DFT results

We ran mBEEF on AgInAu$_{2}$Sr$_{2}$ (P1) (remark: doubtful: it includes the strain energy of another functional's geometry) and found that its alloy formation enthalpy from the C2/m parent compounds SrAuAg and SrAuIn is 16.17 meV per atom.